DFT results

| crystal | system | functional | remark | E(singlet) − E(triplet) [eV] |
|---|---|---|---|---|
| gaseous SiN⁺ | triplet, cation of: silicon mononitride | ωB97M-V//ωB97X-D3(BJ) | the singlet is spin-contaminated, so the true gap is probably about twice this | 0.63 |